Simulation summary

the NbCl5/anatase TiO2(101) adsorption system with a bare substrate (undissociated, 0.86 molecules/nm²) was studied in r²SCAN+rVV10 (remark: not checked against measurements; at best metastable, as a reacted form is lower in r2SCAN+rVV10), where its ΔE_ads (negative means binding) equals -2.04 eV. Within r²SCAN+rVV10, SiH3Cl adsorbed on hydroxylated monoclinic HfO2(-111), with 2.3 terminal OH and 2.3 bridging OH per nm² (coverage 0.76 per nm², intact) (remark: not checked against measurements; partly dissociated, with a bond stretched by over 18%; at best metastable, as a reacted form is lower in r2SCAN+rVV10) is found to have a ΔE_ads (negative means binding) of -1.48 eV. SiCl3OH adsorbed on Si-terminated hexagonal MoSi2(10-11) was studied in RPBE//rev-vdW-DF2 (remark: the same calculation in rev-vdW-DF2 missed its lab check), where its binding energy to the surface (negative if bound) equals 0.14 eV and its energy of formation from H2O(g), SiH4(g), HCl(g) and H2(g) equals -2.69 eV. Within rev-vdW-DF2//r²SCAN+rVV10, CF2 adsorbed on Ge(100)-(2×1), with one Cl on each dimer atom (coverage 0.78 per nm², intact) (remark: not checked against measurements; distant slab atoms move, so it may depend on the cell's size; at best metastable, as a reacted form is lower in r2SCAN+rVV10; a bond of the surface opens) is found to have a ΔE_ads (negative means binding) of -0.89 eV. Within rev-vdW-DF2//r²SCAN+rVV10, acetylacetone (enol) adsorbed on a free monolayer of MoS2, with one top S in 16 missing (coverage 0.72 per nm², intact) (remark: not checked against measurements) is found to have a ΔE_ads (negative means binding) of -0.52 eV. Within HSE06-D3//r²SCAN+rVV10, P(OEt)3 adsorbed on hydroxylated α-Al2O3(0001), with 15.3 bridging OH per nm² (undissociated, 0.73 molecules/nm²) (remark: not checked against measurements) is found to have a ΔE_ads (negative means binding) of -1.12 eV. butanal adsorbed on Si(100)-(2×1), with one OH and one H on each dimer, and every OH on the same side of the row (undissociated, 0.85 molecules/nm²) was studied in rev-vdW-DF2//r²SCAN+rVV10 (remark: not checked against measurements; at best metastable, as a reacted form is lower in r2SCAN+rVV10), where its ΔE_ads (negative means binding) equals -0.64 eV. SiHMe3 adsorbed on bare α-quartz SiO2(0001), closed by siloxane bridges (undissociated, 0.70 molecules/nm²) was studied in rev-vdW-DF2//r²SCAN+rVV10 (remark: not checked against measurements), where its ΔE_ads (negative means binding) equals -0.28 eV. SiH2F2 adsorbed on Mo(110) was studied in r²SCAN+rVV10//rev-vdW-DF2 (remark: the same calculation in rev-vdW-DF2 missed its lab check; some starts fell apart, so it may be short-lived), where its binding energy to the surface (negative if bound) equals -2.43 eV and its E_f [HF(g)/SiH4(g)/H2(g) reference] equals -5.04 eV. Within HSE06-D3//r²SCAN+rVV10, NH2 adsorbed on a free monolayer of WSe2 (coverage 0.66 per nm², intact) (remark: not checked against measurements) is found to have a ΔE_ads (negative means binding) of -0.23 eV. Within ωB97M-V//r²SCAN+rVV10, HF adsorbed on GaN(0001), with H on three in four of the top Ga atoms (coverage 0.95 per nm², intact) (remark: not checked against measurements; the slab has an unscreened polarization field) is found to have a ΔE_ads (negative means binding) of -0.77 eV. Within RPBE-D3//r²SCAN+rVV10, GaEt3 adsorbed on amorphous InGaZnO4 with 6.9 OH per nm² (undissociated, 0.86 molecules/nm²) (remark: not checked against measurements; one small patch, and a learned potential made the glass; the surface is metastable, as it has a lower form) is found to have a ΔE_ads (negative means binding) of -1.21 eV.